Computed values

HSE run on interstitial oxygen near the interfaces of SiO2 on the polar basal faces of 4H-SiC, 0.6 Å into the amorphous SiO2 from interface 2, the C face, (000-1), of 4H-SiC against SiO2, bonded to 1 C + 2 Si at charge +2, bonded to 2 Si at charge -2 (remark: one site in one model; one charge is only metastable; its depth differs with its charge; this method missed its lab check) finished: +2/0 trap level above the valence band edge of 4H-SiC = -0.18 eV, +2/0 transition level below the CBM of 4H-SiC = 3.31 eV, (+2/0) charge transition level above the VBM of amorphous SiO2 = 2.14 eV, E_c − E(+2/0), amorphous SiO2 = 5.33 eV